Simulation summary

| Crystal | Symmetry | Case | Theory | Remark | Result |
|---|---|---|---|---|---|
| bare a-InGaZnO₄ | - | N atom (bonded to 2 C and Si, and to Zn of the surface) of intact adsorbed SiMe3(NMe2), coverage 0.86 per nm² | PBEsol ΔSCF on r2SCAN+rVV10 geometries | not checked against measurements; one small patch, and a learned potential made the glass | ΔE_B(N 1s) relative to N bound to one Si and 2 C in gaseous (CH3)3SiN(CH3)2 1.51 eV |
| Co-substituted Pbca HfO₂ (antipolar orthorhombic), Co/(all cations) = 9.38%, compensating O vacancy site fraction = 4.69% | - | stress-free, one quasi-random Hf29Co3O61 cell | HSE06 on r2SCAN+rVV10 geometries | not checked against measurements | computed electronic band gap (counting any defect levels) 4.1 eV |
| the gas-phase dissociative ionization e⁻ + Sb(CF3) → Sb⁺ + CF3 + 2 e⁻ | - | - | CCSD(T)//ωB97X-D3(BJ) | not checked against measurements; an atom's spin-orbit lowering may be too small | reaction threshold energy from thermochemistry at 0 K 10.68 eV |
| Ru (ruthenium) | P6₃/mmc, No. 194 | Se solute atom at an Ru lattice site near the I2 SF on (0001) | r2SCAN meta-GGA | this method missed its lab check; the reference site may not be converged | Δγ per 1% of sites (dilute random solution estimate) -49.8 mJ/m² |
| the Cu vacancy on fcc Cu(100) | - | in a larger cell of 175 sites, ideal cut | RPBE | the same calculation in r2SCAN missed its lab check on pure metals' adatoms | migration activation energy 0.40 eV |
| amorphous In-Ga-Zn oxide (In:Ga:Zn = 1:2:1) | - | hydroxyl's H at interstitial H (charge -1; with two electrons trapped on metals) | HSE06 on r2SCAN geometries | such values missed their lab check, which had only other elements; a learned potential made the glass; some sites may ionize in a larger cell; most sites include a lasting rearrangement of the glass; most sites are probably less stable than at charge +1 | arithmetic mean of the ²H C_Q magnitudes at 16 sites 0.243 MHz; min abs(C_Q) for ²H over 16 sites 0.172 MHz; ²H C_Q magnitude (max. of 16 sites) 0.304 MHz; site-to-site variation in the absolute ²H quadrupole coupling constant C_Q (1σ, 16 sites) 0.052 MHz; site-averaged ²H NMR quadrupolar coupling magnitude C_Q (3 sites whose oxygen is bonded to 1 gallium and 1 zinc neighbours) 0.251 MHz; site-averaged ²H NMR quadrupolar coupling magnitude C_Q (5 sites whose oxygen is bonded to 1 indium and 1 gallium neighbours) 0.220 MHz |
| monoclinic zirconia | - | silicon interstitial | HSE06 hybrid DFT | a further charge may be stable; a lower state may be missing; this method missed its lab check | highest thermodynamically stable charge state 4 e; lowest thermodynamically stable charge state 0.00 e |
| Ca₃Ag₂Al₇ | R3̄m, No. 166 | r2SCAN structure | r2SCAN + SOC + Boltzmann transport with a constant mean free path | the same calculation in r2SCAN missed its lab check; the mean Hall coefficient's sign depends on the scattering that is assumed | 295 K ordinary Hall coeff. (low field, B along a, − for electrons, + for holes) -0.874 ×10⁻¹⁰ m³/C; low-field ordinary Hall coefficient R_H at 295 K for B ∥ c 1.62 ×10⁻¹⁰ m³/C; ordinary Hall coefficient R_0 in the weak-field limit at 295 K, averaged over directions (negative for electron-like carriers) -0.044 ×10⁻¹⁰ m³/C |